amorphous mixed oxide of indium, gallium and zinc in the atomic proportions 1:2:1, Ga atom (bonded to 4 O at 1.83 to 1.87 Å), sample 8, generated by quenching, no defect introduced by HSE06 on r²SCAN geometries (remark: such values missed their lab check; a learned potential made the glass) -> gallium-71 quadrupolar coupling C_Q 12.6 MHz
amorphous mixed oxide of indium, gallium and zinc in the atomic proportions 2:1:1, In atom (bonded to 6 O; 3.85 Å from the defect) at an O vacancy with one H 2.6 Å away (charge -1; as H on metal; the missing O was bonded to 2 In and 2 Zn; the metals nearest to the vacant site are Zn at 1.6 Å, In at 1.9 Å, In at 2.1 Å, Zn at 2.5 Å and Zn at 3.5 Å) by r²SCAN (remark: such values missed their lab check, which had only other elements; a learned potential made the glass; metals trap two of the electrons, and in HSE06 such forms are almost never as stable as charge +1) -> C_Q(¹¹⁵In) -89 MHz, η (EFG) 0.48
amorphous In-Ga-Zn oxide (In:Ga:Zn = 3:2:1), O atom (bonded to 1 In and 2 Ga; 3.27 Å from the defect) at interstitial H (charge -1; as a hydroxyl; nearest metals Ga at 2.3 Å, Zn at 2.6 Å, In at 2.7 Å, Ga at 2.7 Å and Ga at 3.0 Å) by r²SCAN (remark: such values missed their lab check; a learned potential made the glass; it may ionize in a larger cell; metals trap two of the electrons, and in HSE06 such forms are almost never as stable as charge +1) -> C_Q(¹⁷O) 5.23 MHz, η (EFG) 0.26
SiO2(101) (α-cristobalite, 4.9 single silanols/nm²), band of the torsion of OH bonded to Si (the 3rd highest in wavenumber of 3 such; one mode per cell) at the reacting site after the step O-Mo(NMe2)3* → O-MoH(NMe2)2* + MeN=CH2 (earlier: Mo(NMe2)4 binds at O-H and loses NMe2 as HNMe2), cell area 1.6 nm² by rev-vdW-DF2 (remark: such values missed their lab check in r2SCAN+rVV10; the product may have lower forms) -> band position (harmonic approximation) 493 1/cm
ZnF2(110) surface, reaction Zn* + 2 F* + 2 Htfac(g) → Zn vacancy + Zn(tfac)2(g) + 2 HF(g) (tfac = trifluoroacetylacetonate) at a top Zn atom (originally bonded to 5 F), 1.65 nm² surface cell by r²SCAN+rVV10 (remark: this method missed its lab check on which materials etch) -> overall reaction energy per removed atom 2.86 eV
bare, unpassivated (10-10) GaN, surface N atom (bonded to H and 3 Ga; level with the adsorbate-free surface's top heavy atom) beside reacted iPrOH (split into C3H7O (on Ga) and H (on N)), adsorption density 1.01 nm⁻² by HSE06 ΔSCF on r²SCAN+rVV10 geometries (remark: its lab check passed, but had no case like this; other products may be lower) -> N 1s core-level binding energy (CLBE, from the surface's pre-adsorption vacuum level, aligned to one measured peak) 402.57 eV, N 1s binding energy shift relative to the substrate peak 0.78 eV
Pca2₁ Hf0.25Zr0.75O2 with 12.5% La on cation sites, compensated by vacancies on 3.12% of O sites, unstressed, disorder represented by a single Zr21Hf7La4O62 quasirandom cell by r²SCAN+rVV10 (remark: the polar phase is strongly distorted) -> effective CN of O 3.3, average first-shell bond length of O 2.157 Å
CH3OH* → CH2OH* + H* on Ir(211) precovered with 12.8 F/nm², surface cell area 1.09 nm² by harmonic transition-state theory on RPBE//rev-vdW-DF2 (remark: any barrier to entering the layer is left out) -> decadic logarithm of the reactive sticking coefficient at 300 °C in the absence of blocking by the layer -3.2